DFT results

Q: What does r2SCAN+rVV10 shifted to the HSE06 gap give for C17H14BrNO4 in P-1?
A: The onset of direct absorption at 1 per μm is 3.93 eV, the theoretical onset above band gap is 0.02 eV, the onset of direct absorption at 10 per μm is 4.03 eV, the direct absorption at 589 nm is 0.00 per μm and the efficiency of an ideal solar cell 0.5 μm thick by direct absorption is 0.1 %.

Task: estimate the r2SCAN shifted to the HSE06 gap result for ThTi2O6 in C2/c.
Answer: onset of direct absorption at 1 per μm 5.06 eV, theoretical onset above band gap 0.15 eV, onset of direct absorption at 10 per μm 5.18 eV, direct absorption at 589 nm 0.00 per μm and efficiency of an ideal solar cell 0.5 μm thick by direct absorption 0.0 %

Q: What does r2SCAN+U shifted to the HSE06 gap give for tetragonal RaVSi2O7 in I4/mmm, #139?
A: The onset of direct absorption at 1 per μm is 5.17 eV, the theoretical onset above band gap is 1.01 eV, the onset of direct absorption at 10 per μm is 6.53 eV, the direct absorption at 589 nm is 0.00 per μm and the efficiency of an ideal solar cell 0.5 μm thick by direct absorption is 0.0 %.

Task: estimate the r2SCAN shifted to the HSE06 gap result for monoclinic Be3AlH9 in Cc, #9.
Answer: onset of direct absorption at 1 per μm 6.14 eV, theoretical onset above band gap 0.84 eV, onset of direct absorption at 10 per μm 6.56 eV, direct absorption at 589 nm 0.00 per μm and efficiency of an ideal solar cell 0.5 μm thick by direct absorption 0.0 %

Task: estimate the r2SCAN shifted to the HSE06 gap result for monoclinic tristrontium tungstate in P2_1/c, #14.
Answer: onset of direct absorption at 1 per μm 4.92 eV, theoretical onset above band gap 0.37 eV, onset of direct absorption at 10 per μm 5.14 eV, direct absorption at 589 nm 0.00 per μm and efficiency of an ideal solar cell 0.5 μm thick by direct absorption 0.0 %

Q: What does r2SCAN+rVV10 shifted to the HSE06 gap give for triclinic C4H5AgN4S2 in P-1, #2?
A: The onset of direct absorption at 1 per μm is 4.14 eV, the theoretical onset above band gap is 0.01 eV, the onset of direct absorption at 10 per μm is 4.18 eV, the direct absorption at 589 nm is 0.00 per μm and the efficiency of an ideal solar cell 0.5 μm thick by direct absorption is 0.0 %.

Q: What does r2SCAN+rVV10 shifted to the HSE06 gap give for C12H16Cl4N2Pd in C2/m?
A: The onset of direct absorption at 1 per μm is 4.18 eV, the theoretical onset above band gap is 0.68 eV, the onset of direct absorption at 10 per μm is 4.80 eV, the direct absorption at 589 nm is 0.00 per μm and the efficiency of an ideal solar cell 0.5 μm thick by direct absorption is 0.2 %.

Q: What does r2SCAN+rVV10 shifted to the HSE06 gap give for triclinic C7H7NO5U in P-1, #2?
A: The onset of direct absorption at 1 per μm is 3.94 eV, the theoretical onset above band gap is 0.10 eV, the onset of direct absorption at 10 per μm is 4.80 eV, the direct absorption at 589 nm is 0.00 per μm and the efficiency of an ideal solar cell 0.5 μm thick by direct absorption is 0.1 %.

Task: estimate the r2SCAN+rVV10 shifted to the HSE06 gap result for monoclinic C5H11N3S in P2_1/c, #14.
Answer: onset of direct absorption at 1 per μm 4.14 eV, theoretical onset above band gap 0.14 eV, onset of direct absorption at 10 per μm 4.45 eV, direct absorption at 589 nm 0.00 per μm and efficiency of an ideal solar cell 0.5 μm thick by direct absorption 0.0 %

Task: estimate the r2SCAN+U shifted to the HSE06 gap result for trigonal SrHgNiF6 in P-31c, #163.
Answer: onset of direct absorption at 1 per μm 4.72 eV, theoretical onset above band gap 0.57 eV, onset of direct absorption at 10 per μm 6.28 eV, direct absorption at 589 nm 0.00 per μm and efficiency of an ideal solar cell 0.5 μm thick by direct absorption 0.0 %

Q: What does r2SCAN shifted to the HSE06 gap give for monoclinic copper niobate?
A: The onset of direct absorption at 1 per μm is 3.75 eV, the theoretical onset above band gap is 0.09 eV, the onset of direct absorption at 10 per μm is 5.16 eV, the direct absorption at 589 nm is 0.00 per μm and the efficiency of an ideal solar cell 0.5 μm thick by direct absorption is 0.4 %.

Task: estimate the r2SCAN shifted to the HSE06 gap result for hexagonal Rb2PuSi3O9 in P6_3/m, #176.
Answer: onset of direct absorption at 1 per μm 3.64 eV, theoretical onset above band gap 0.12 eV, onset of direct absorption at 10 per μm 5.72 eV, direct absorption at 589 nm 0.00 per μm and efficiency of an ideal solar cell 0.5 μm thick by direct absorption 0.4 %